Calculated properties

Compound  Symmetry  System  Method  Remark  Result
tetragonal zirconium dioxide  -  biaxial ε∥ = -4.5%, (100) plane  LDA  doubtful  hole effective mass (harmonic mean over directions) 1.254 m₀
monoclinic YScAlN3  C2/m, monoclinic  -  PBEsol  doubtful: the gap is so narrow that the bands may be inverted  hole effective mass (harmonic mean over directions) 0.395 m₀
monoclinic W4SSe7  Pm, monoclinic  (001) plane strained biaxially by +1%, remaining dimensions unchanged  PBE+D3(BJ)  -  hole effective mass (harmonic mean over directions) 0.787 m₀; strain energy per atom 2.812 meV atom⁻¹; average in-plane stress (tensile positive) 2.352 GPa
monoclinic Sn4Se5S3  Cm, monoclinic  +1% strain along [100], no Poisson relaxation  PBE+D3  doubtful  hole effective mass (harmonic mean over directions) 0.744 m₀
monoclinic SnSi3O8  P2/m, monoclinic  -  vdW-DF  -  hole effective mass (harmonic mean over directions) 1.403 m₀
orthorhombic TiWO5  Pmn21, orthorhombic  (100) plane strained biaxially by +1.5%, remaining dimensions unchanged  PBE  -  hole effective mass (harmonic mean over directions) 2.500 m₀; strain energy per atom 4.365 meV atom⁻¹; average in-plane stress (tensile positive) 3.664 GPa
rock-salt silver chloride  -  -  LDA  -  hole effective mass (harmonic mean over directions) 0.623 m₀
monoclinic GeSi2N4  Pm, monoclinic  -  GFN1-xTB (tight binding)  -  hole effective mass (harmonic mean over directions) 1.972 m₀